Calculated properties

Calculations on a C atom (in C9H17HfN2O3; bonded to H and 2 C; C-C 1.34 to 1.48 Å) of the adsorbed product of the step O-Hf(C5H5)(NMe2)2* + O3 → O-Hf(NMe2)2(C5H5O3)* (earlier: HfCp(NMe2)3 binds at O-H and loses NMe2 as HNMe2) on α-cristobalite SiO₂(101) slab with single (Q3) silanols at a coverage of 4.9 nm⁻² (adsorbed at an areal density of 0.61/nm²) with PBEsol ΔSCF on r²SCAN+rVV10 geometries (remark: its lab check passed, but had no case like this; the product may have lower forms) yield a BE(C 1s) relative to E_vac of the surface prior to adsorption (single-line experimental calibration) of 290.06 eV.